freestanding (100)-oriented rutile GeO2 (P42/mnm) film 10 cation layers thick, zero adsorbate coverage | r2SCAN+rVV10 (remark: not checked against measurements) | longitudinal surface stress along the 2.88 Å edge of the surface cell (negative if compressive) 5.92 N/m | tension-positive surface stress at right angles to the cell's 2.88 Å side -0.87 N/m | magnitude of the shear component of the surface stress along the 2.88 Å axis 0.00 N/m